{"compound": "monoclinic InGa2AlO6", "space_group": "No. 8", "system": "neutral vacancy on the O sublattice (VO) (next to 1 Ga and 2 In), simulation box of 30 atoms", "method": "PBE", "calculated widest gap near the Fermi level [eV]": 2.626, "calculated gap between filled and empty levels [eV]": 2.626}
{"compound": "cubic BaPtP", "space_group": "No. 198", "method": "PBE", "density of states within about 0.4 eV of the Fermi level [states/eV per atom]": 0.406}